First-principles data

CuMnS2 (space group #122) by r2SCAN -> site moments (Cu) -0.20 μB, site moments (Mn) 3.89 μB, site moments (S) -0.08 μB
Ca2YIrO6 (space group #14) by r2SCAN -> site moments (Ir) 0.86 μB
Ni14PdCu (space group Amm2) by r2SCAN -> site moments (Pd) 0.22 μB
Co4Ni7Pt (space group #2) by r2SCAN -> site moments (Pt) 0.34 μB